Simulation summary

* NaMnTiS3 (P-1): r2SCAN nearest neighbours (Mn–S) 2.27 Å, nearest neighbours (Ti–S) 2.47 Å, nearest neighbours (Na–S) 2.86 Å
* zircon lutetium orthovanadate: r2SCAN electron mass (in the ab plane) 1.4 m_e, electron mass (along c) 1.0 m_e
* TlCoGaO4 (Imma): r²SCAN+U electrons per atom (filled shells, Ga 4s) 0.5, band centre from the valence band top (filled shells, Ga 4s) -5.97 eV, electrons per atom (filled shells, Ga 4p) 0.8, band centre from the valence band top (filled shells, Ga 4p) -3.84 eV, electrons per atom (filled shells, O 2p) 5.0, band centre from the valence band top (filled shells, O 2p) -2.84 eV
* Ho4NiB14 (P4/mnc): r2SCAN interband ε2 (3 eV) 8.2, interband ε2 (5 eV) 8.1
* PdSnTe3 (C2/m): r²SCAN+rVV10 electron effective mass 0.51 electron masses
* K2LiRh3F12 (R-3m): r²SCAN with spin–orbit coupling valence spin splitting 0.00 meV, valence spin splitting coefficient α 0.00 eV Å, conduction spin splitting 0.00 meV, conduction spin splitting coefficient α 0.00 eV Å
* ZrO(SeO4) (C2/c): r2SCAN volume 14.8 Å³ per atom
* Ca6Bi3P (C2/m): r²SCAN+rVV10 mean Bader charge (Ca) 1.40 e, mean Bader charge (Bi) -2.07 e, mean Bader charge (P) -2.20 e
* ScZr2Zn (Cm): r2SCAN states at the Fermi level per eV per atom of its element (Sc 3d) 0.69, states at the Fermi level per eV per atom of its element (Zr 4d) 0.94, states at the Fermi level per eV per atom of its element (Zn 3d) 0.012
* ScCuGa2 (Cmcm): r2SCAN elastic constant (C44) 58.6 GPa, elastic constant (C55) 96.1 GPa, elastic constant (C66) 48.2 GPa
* LaRu2Si2N (I4/mmm): r2SCAN absorption of a small sphere in water (400 to 700 nm) 16 μm²/μm³, absorption of a small sphere in water (700 to 1350 nm) 7.7 μm²/μm³
* NaYbSe2 (R-3m): r2SCAN plasma frequency 1.43 eV, rms Fermi velocity 1.46 ×10⁵ m/s, resistivity times mean free path 52.7 ×10⁻¹⁶ Ω m², lowest plasma frequency 0.37 eV, highest plasma frequency 1.74 eV, resistivity times mean free path along best axis 36.6 ×10⁻¹⁶ Ω m²
* AgMnCl3 (R-3): r²SCAN+U distance to the next valence band of its spin 0.00 eV
* Ag4AuZn2 (Pbam): r2SCAN interband ε2 (3 eV) 5.7, interband ε2 (5 eV) 3.4
* 3R-MoS2 (R3m): r²SCAN+rVV10 mean Bader basin volume (Mo) 12.4 Å³, mean Bader basin volume (S) 20.9 Å³
* FeNi2ZnN (P4/mmm): r2SCAN wavelength (dip in reflectance) 470 nm, reflectance (dip in reflectance) 35 %